Calculated properties

Compound; Method; Remark; Hole barrier [eV]
film of IrTc on amorphous Al2O3; r²SCAN with HSE06 band edges; "a learned potential made the glass; doubtful"; 3.80
amorphous PYO4 in contact with 4H-SiC; r²SCAN with hybrid band edges; a learned potential made the glass; 2.39
film of MoN on amorphous HfSiO4; r²SCAN with HSE06 band edges; "a learned potential made the glass; doubtful"; 4.38
amorphous Al0.5Ta0.5O1.22N0.52 in contact with GaN; r²SCAN with hybrid band edges; a learned potential made the glass; 0.148
PtRe on amorphous SiO2; r²SCAN with HSE06 band edges; "a learned potential made the glass; doubtful"; 4.58
film of BaLa on amorphous SiO2; r²SCAN with HSE06 band edges; "a learned potential made the glass; doubtful"; 6.55
film of BaGa on amorphous SiO2; r²SCAN with HSE06 band edges; "a learned potential made the glass; doubtful"; 6.56
amorphous TaYO4 on 4H-SiC; r²SCAN with hybrid band edges; a learned potential made the glass; 2.48
amorphous Al0.5Si0.5O0.7N0.7 in contact with 4H-SiC; r²SCAN with hybrid band edges; a learned potential made the glass; 1.28
Au3Ti on amorphous HfO2; r²SCAN with HSE06 band edges; "a learned potential made the glass; doubtful"; 3.89
ScPt3(100) (Pm-3m)/CsPbBr3(100) (Pm-3m) interface; r²SCAN+rVV10 with HSE06 band edges; this method failed a lab check: a barrier's change between two metals on one substrate; 0.391
PtSi on amorphous HfSiO4; r²SCAN with HSE06 band edges; "a learned potential made the glass; doubtful"; 4.17